SnO2(110) [P42/mnm]/Rb2PtS2(013) [Immm] junction, fit 3 by r2SCAN+rVV10 => ideal work of separation 1.03 J/m², closest atomic contact across the interface 1.65 Å, interface dipole 2.59 eV
PbClF(001) [P4/nmm]/PdSe2(001) [Pbca] heterostructure by r2SCAN+rVV10 with HSE06 band edges => barrier height for holes going from PbClF to PdSe2 -2.85 eV
Ta2Se/SnS2 monolayer junction by r2SCAN+rVV10 with HSE06 band edges (remark: this method failed a lab check: a barrier's change between two contacts, against spectra) => electron barrier height 0.209 eV, hole barrier height 2.25 eV
ZrC on CdSe(10-10) by r2SCAN with HSE06 band edges (remark: this method failed a lab check: a barrier's change between two contacts on one III–V crystal; this method failed a lab check: a barrier's change between two nitrides or other such compounds on Si or Ge) => electron barrier height -0.144 eV, hole barrier height 1.56 eV
P63/mmc BN(0001) on P-3m1 SrZn2As2(0001) by r2SCAN+rVV10 with HSE06 band edges => barrier height for holes going from BN to SrZn2As2 -2.38 eV, barrier height for electrons going from SrZn2As2 to BN 2.05 eV
La2Zr2O7(110) [Fd-3m]/MoO3(100) [Pnma] heterostructure by r2SCAN+rVV10 with HSE06 band edges => barrier height for holes going from La2Zr2O7 to MoO3 1.93 eV, barrier height for electrons going from MoO3 to La2Zr2O7 4.27 eV
Ca2Sn(100) [Pnma]/GaN(10-10) [P63mc] heterostructure by r2SCAN+rVV10 with HSE06 band edges => barrier height for holes going from Ca2Sn to GaN 2.41 eV, barrier height for electrons going from GaN to Ca2Sn -0.408 eV
Hf2AlN (R-3m) by r²SCAN => computed bandgap energy 0.00 eV
Ta2CoB3(30-31) surface (P6/mmm), spin polarisation off by r²SCAN => surface energy γ 3.02 J/m²
Mo(110) [Im-3m]/TiW(110) [Fd-3m] [bcc (110)] junction by r2SCAN+rVV10 => ideal work of separation 6.53 J/m², closest atomic contact across the interface 2.69 Å, work function difference (Mo minus TiW) 0.0562 eV
CaS(100) [Fm-3m]/AgLaOS(102) [P4/nmm] junction by r2SCAN+rVV10 => ideal work of separation 1.09 J/m², closest atomic contact across the interface 2.26 Å, interface dipole -0.433 eV
Na4AlSi7ON11 (P1) by r²SCAN => density ρ 3.14 g cm⁻³, E_coh 5.37 eV/atom
TaC(100) [Fm-3m]/NaBr(100) [Fm-3m] junction by r2SCAN+rVV10 => closest atomic contact across the interface 3.03 Å, interface dipole 0.383 eV
Pd(111) on ZrO2-ended BaZrO3(001) (cubic perovskite structure) by r2SCAN+rVV10 with HSE06 band edges => electron barrier height 2.32 eV
ZnTe(110) [F-43m]/CdZnTe2(112) [P-4m2] [zincblende (110)] junction by r2SCAN+rVV10 => ideal work of separation 0.830 J/m², closest atomic contact across the interface 2.64 Å, interface dipole 0.0178 eV
NiSb(0001) [P63/mmc]/MgBr2(0001) [P-3m1] junction by r2SCAN+rVV10 (remark: this method failed a lab check: work of separation) => ideal work of separation 0.631 J/m²
Fm-3m CaO(100) on C2/m Y2Si2O7(110), fit 2 by r2SCAN+rVV10 => ideal work of separation 0.915 J/m², closest atomic contact across the interface 2.27 Å, interface dipole -1.67 eV
SrF2(111) [Fm-3m]/C(110) [Fd-3m] junction by r2SCAN+rVV10 => closest atomic contact across the interface 1.45 Å
CsRb2LuNb2O8 (P-3m1) by DD-r2SCANH with spin-orbit coupling => DD-r2SCANH minimum direct gap minus fundamental gap 0.07 eV
CaF2(110) [Fm-3m]/SrN2O6(110) [Pa-3] junction by r2SCAN+rVV10 => ideal work of separation 0.513 J/m², closest atomic contact across the interface 2.28 Å, interface dipole -1.30 eV
CdSe(110) [F-43m]/BaTiF6(01-12) [R-3m] heterostructure by r2SCAN+rVV10 with HSE06 band edges => barrier height for holes going from CdSe to BaTiF6 4.60 eV, barrier height for electrons going from BaTiF6 to CdSe -0.643 eV
NaCl(100) [Fm-3m]/Sr3Ti2O7(001) [I4/mmm] junction by r2SCAN+rVV10 => ideal work of separation 0.906 J/m², closest atomic contact across the interface 2.41 Å, interface dipole 1.32 eV
Li2S(110) [Fm-3m]/ZnSe(110) [F-43m] heterostructure by r2SCAN+rVV10 with HSE06 band edges => barrier height for holes going from Li2S to ZnSe -1.21 eV, barrier height for electrons going from ZnSe to Li2S 0.777 eV
interface of In0.5Ga0.5As0.9375Sb0.0625 with Al0.625Ga0.375As0.5Sb0.5 on a (001) InP substrate by HSE06+SOC => barrier height for electrons going from In0.5Ga0.5As0.9375Sb0.0625 to Al0.625Ga0.375As0.5Sb0.5 1.02 eV, barrier height for holes going from In0.5Ga0.5As0.9375Sb0.0625 to Al0.625Ga0.375As0.5Sb0.5 -0.0241 eV, computed band gap of In0.5Ga0.5As0.9375Sb0.0625 0.562 eV, computed band gap of Al0.625Ga0.375As0.5Sb0.5 1.56 eV